{"formula": "SiO2 on Si(111)", "case": "Si atom (bonded to 4 Si at 2.36 to 2.42 Å; 2.4 Å from the defect's centre; 1.5 Å into the Si from the interface) at a Si vacancy (charge -1; spin moment 1 μB; 0.9 Å into the Si from the interface) in a stack", "xc": "PBEsol ΔSCF on HSE06 geometries", "remark": "atoms' shifts narrowly missed their lab check; one small model of the interface; the carrier is trapped on other atoms nearby; the frozen core made Si's shifts 12% too large in test molecules", "initial-state part of the Si 2p shift (relative to the same atom without the defect) [eV]": -0.33, "final-state (screening) part of the Si 2p shift (relative to the same atom without the defect) [eV]": -0.02}
{"formula": "amorphous 3:1:1 indium-gallium-zinc oxide", "case": "O atom (neighbours Ga at 1.89 Å (which has 4 O), Ga at 1.89 Å (4 O), In at 2.21 Å (5 O); 2.49 Å from the defect) at interstitial H (charge -1; as H on metal; nearest metals In at 1.7 Å, Ga at 2.4 Å, Ga at 2.9 Å, In at 2.9 Å and In at 3.2 Å)", "xc": "HSE06 on r2SCAN geometries", "remark": "such values missed their lab check; a learned potential made the glass; usually not the lowest form at this charge", "quadrupole coupling C_Q of ¹⁷O [MHz]": 5.40, "field-gradient asymmetry η": 0.81}
{"formula": "product complex of the gas-phase reaction Hf(MeCp)2(CH3)2 + Si(OH)(CH3)(OSiH3)2 → Hf(OSi(CH3)(OSiH3)2)(MeCp)(CH3)2 + MeCpH", "case": "singlet; second reactant: a molecular model of a silanol beside a methyl; surface modeled: a low-k organosilicate; MeCpH: 1-methylcyclopentadiene", "xc": "PW6B95-D3(BJ)//ωB97X-D3(BJ)", "remark": "not checked against measurements", "enthalpy at 298 K relative to the separated reactants [kJ/mol]": -42.0}
{"formula": "bare AlN(10-10)", "case": "ordered monolayer of the phosphonic acid C18H39O3P (R-PO(OH)2 → RPO3H* + H*, R = octadecyl, H* on a surface anion)", "xc": "rev-vdW-DF2", "remark": "not checked against measurements; a small difference, which magnifies errors; at one density or more, protons moved, so the layer isn't quite the equation's product", "reaction energy per added molecule (on going from 2.59 to 3.24 per nm², negative if favourable) [eV]": -8.2}
{"formula": "aqueous conversion of [TaO(C5H7O2)2(OH)] (distorted octahedral, singlet, ligand bound by 4 carbonyl O) to [Ta(C5H7O2)2(OH)3] (capped octahedral, singlet, ligand bound by 4 carbonyl O)", "case": "balanced by liquid water; ligand, in any protonation state: acetylacetonate", "xc": "ωB97M-V/SMD//B3LYP-D4 with no outer waters", "remark": "not checked against measurements", "standard Gibbs energy change at 25 °C [kJ/mol]": 22.2}
{"formula": "β-Si3N4", "sg": "P63/m", "case": "H on N's site, 2c (on the threefold axis) N site, charge +2", "xc": "r2SCAN + T-matrix", "remark": "not checked against measurements; the defect's scattering is probably a little low; a charged defect's resonance can depend on the cell's size; this method makes the pure crystal's conductivity far too high; rough, as a distortion around the defect is nearly unstable", "lowest resonant phonon-scattering frequency (sharp or broad, from the scattering phase shifts) [THz]": 4.4}
{"formula": "parallel-stacked bilayer MgBr₂ sliding from AbC AbC to AbC BcA", "case": "site letters run upward through the stack, cations lowercase and anions uppercase", "xc": "optB86b-vdW", "remark": "not checked against measurements", "lattice constant (fixed at the lone layer's) [Å]": 3.826}
{"formula": "amorphous 3:2:1 indium-gallium-zinc oxide", "case": "O atom (neighbours Zn at 1.90 Å (which has 4 O), In at 2.08 Å (5 O), In at 2.10 Å (6 O)), defect-free, melt-quenched sample 6, broadened by 1 eV, energy scale aligned to the experimental peak of ZnO", "xc": "r2SCAN with half a core hole", "remark": "not checked against measurements; a learned potential made the glass", "peak cross-section of the O K-edge absorption (1st of 3 peaks) [Mb]": 0.91, "peak cross-section of the O K-edge absorption (2nd of 3 peaks) [Mb]": 0.67, "peak cross-section of the O K-edge absorption (3rd of 3 peaks) [Mb]": 1.21}
{"formula": "HfO₄Zr", "sg": "Pc", "case": "tungsten dopant on a hafnium site neighboring the oxygen self-interstitial, polar orthorhombic phase, Hf and Zr in alternate (001) planes, charge +1, spin 1/2, about C1 symmetry, nucleus: W with 7 O at 1.91 to 2.10 Å, part of the defect, 1.95 Å from the atom with the most spin", "xc": "HSE06", "remark": "transition-metal guests' couplings missed their lab check; this charge is never the stable one; the isotropic part lacks core polarization; in a test radical the isotropic part was over 25% off the all-electron value", "axial ¹⁸³W hyperfine coupling b (A∥ = a + 2b) [MHz]": 1.06}
{"formula": "GaAs(110) (clean surface)", "case": "surface Ga atom (bonded to 3 As, and to N of the adsorbate; 0.3 Å below the adsorbate-free surface's top heavy atom; one of 2 alike) beside intact adsorbed Hf(NMe2)4, surface concentration Γ = 0.74 nm⁻²", "xc": "r2SCAN ΔSCF on r2SCAN+rVV10 geometries", "remark": "its lab check passed, but had no case like this; its calibration, in a metal, may not carry over", "core-level Ga 2p3/2 binding energy (from the vacuum level of the adsorbate-free surface, calibrated to one measured line) [eV]": 1121.83}
{"formula": "N₅Ta₄", "sg": "I4/m", "case": "F trapped at a vacancy of N, lowest-energy N site, F coordinated by 4 Ta and 12 N", "xc": "r²SCAN", "remark": "rough, from a coarse k-mesh", "relaxation volume [Å³]": 6.9}
{"formula": "rhombohedral perovskite AlLaO₃", "case": "iron dopant on an aluminum site", "xc": "DD-RSH-CAM", "remark": "a further charge may be stable; this method missed its lab check", "highest stable charge [e]": 3, "lowest stable charge [e]": -1}
{"formula": "amorphous ternary oxide containing indium and zinc in a mole ratio of 2 to 1", "case": "O atom (neighbours In at 2.04 Å (which has 4 O), In at 2.11 Å (5 O), In at 2.30 Å (5 O), In at 2.35 Å (6 O); 2.62 Å from the defect) at an O vacancy holding one H (charge +1; as H on metal; the missing O was bonded to 3 In and 1 Zn; nearest metals In at 1.9 Å, In at 2.3 Å, In at 2.3 Å, Zn at 2.7 Å and In at 3.3 Å)", "xc": "r2SCAN ΔSCF", "remark": "not checked against measurements; a learned potential made the glass; without the cell's charged background, about 0.2 eV higher per unit of positive charge", "core-level O 1s binding-energy shift (relative to its element's mean in the defect-free film) [eV]": 0.15}
{"formula": "adsorbate-free Ru(0001)", "case": "C atom (bonded to H and 2 C, and to Ru of the surface; one of 2 alike) of intact adsorbed pyridine, surface concentration Γ = 0.99 nm⁻²", "xc": "RPBE ΔSCF on r2SCAN+rVV10 geometries", "remark": "not checked against measurements", "core-level C 1s binding-energy shift (relative to C bonded to H and 2 C in gaseous pyridine, the lower in binding energy of 2 such, after adding the adsorbate-free surface's work function) [eV]": -1.51}
{"formula": "ordinary-density a-SiO₂ constructed with a bond-switching algorithm", "case": "reaction Si-O + HCl → Si-Cl + H-O of one molecule with one Si-O bond, for one 1.62 Å Si–O bond chosen for its low-energy transition state, attacked Si coordinated by 4 O, leaving O by 2 Si, Si–O–Si angle 122°", "xc": "r2SCAN+rVV10", "remark": "the glass is a bond-switching model", "zero-point correction to the energy of the molecule beside the bond before it reacts (relative to the free gas and the empty glass) [eV]": 0.06}
{"formula": "baddeleyite (O₂Zr)", "case": "niobium dopant on a zirconium site neighboring a scandium dopant on a zirconium site, charge +1, spin 1/2, about C1 symmetry, nucleus: Zr with 7 O at 2.04 to 2.27 Å, 2.18 Å from the atom with the most spin", "xc": "DD-PBE0 on HSE06 geometries", "remark": "a lower, rearranged state exists; the isotropic part lacks core polarization", "axial ⁹¹Zr hyperfine coupling b (A∥ = a + 2b) [MHz]": 0.44}